Calculated properties

Calculations on ordered Zr2Te2.5S0.5 [C2/m, #12] (+1.5% (010) biaxial strain) with r²SCAN yield a longest S–X distance (X = first-shell neighbor) of 2.599 Å and a strain along the (010) plane normal of -0.656 %.
With MACE-MPA-0 (machine-learned potential), we obtain for Pd2GeSi [Pmc21] a minimum optical phonon frequency ω_min at the Γ point (imaginary modes negative) of 78.52 cm⁻¹.
Calculations on delta-Al3Ni2 (+1.5% shear, axes [1-100] and [0001]) with GGA-PBEsol yield a N(E) within ~0.2 eV of E_F of 0.263 states/eV per atom, an energy difference ΔE with respect to the unstrained lattice of 0.856 meV atom⁻¹ and a τ of 1.393 GPa.
Calculations on CdH12TeO9 [R3, #146] with r²SCAN (remark: doubtful) yield a reciprocal of the direction-averaged inverse hole effective mass of 4.839 mₑ.
With sX-LDA, we obtain for Rb2LaBiS4 [P2/m] (at 2 GPa) a computed band gap E_g of 2.34 eV.
With HSE, we obtain for CsLuTe2 [P6_3/mmc, #194] an elastic modulus C33 of 55.80 GPa, an elastic modulus C44 of 17.81 GPa, a Poisson's ratio from the Hill-averaged bulk and shear moduli of 0.249, a polycrystalline longitudinal sound velocity of 2.922 km/s, a v_t (polycrystal) of 1.688 km/s and a θ_D from the mean sound velocity of 165.4 K.
Calculations on Tl3WO3F3 [R3] (at 8 GPa) with HSE yield a computed band gap E_g of 3.53 eV.
Calculations on Rb2ScRuO6 [Fm-3m, #225] with MACE-MPA-0 (machine-learned potential) (remark: without LO-TO splitting) yield a highest optical phonon frequency at Γ of 705 cm⁻¹.
Calculations on SrTe3 [P-42_1m, #113] with WC yield a computed direct gap E_g,dir of 0.919 eV.
With r²SCAN, we obtain for Cr2Ta2C3 [C2/m, #12] a bulk modulus B of 264 GPa.
With GGA-PBEsol, we obtain for Heusler-type Mn3Si (+0.5% [111] uniaxial strain) (remark: doubtful) an orbital magnetic moment μ_L of the most magnetic species of 0.011 μ_B, an energy difference ΔE with respect to the unstrained lattice of 0.253 meV atom⁻¹ and a uniaxial stress (+ tensile, − compressive) of 1.768 GPa.
With HSE06+D3(BJ), we obtain for C3H9In [P4_2/n, #86] (3 GPa) (remark: doubtful) a reciprocal of the direction-averaged inverse hole effective mass of 1.333 mₑ.
Calculations on ordered Mg0.5Zn0.5S [Pmc2_1, #26] (-1.2% [010] uniaxial strain) with GGA-PBEsol yield a reciprocal of the direction-averaged inverse hole effective mass of 0.643 mₑ, an energy difference ΔE with respect to the unstrained lattice of 0.664 meV atom⁻¹ and a uniaxial stress (+ tensile, − compressive) of -0.804 GPa.
Calculations on Nb2Te9 [C2/c, #15] (cell parameters taken from V2Te9) with rev-vdW-DF2 yield a N(E) within ~0.4 eV of E_F of 0.390 states/eV per atom.
With HSE06+D3, we obtain for C2H6N10O2 [P-1, #2] (3 GPa) a computed band gap E_g of 4.38 eV.
Calculations on C24H18N6 [P-1] (at 0.5 GPa) with HSEsol yield a computed direct gap E_g,dir of 0.517 eV.